[r2SCAN meta-GGA] Ba(XeF2)5(AsF6)2 (Fmmm) (remark: without LO-TO splitting): highest phonon wavenumber at q = 0 (without LO–TO splitting) = 694 cm-1
[r²SCAN+rVV10] MoS₂ (P6̄m2, no. 187) (remark: has imaginary modes): frequency of the most unstable phonon mode = -20 cm-1, maximum phonon frequency = 474 cm-1, highest Γ-point LO phonon wavenumber = 472 cm-1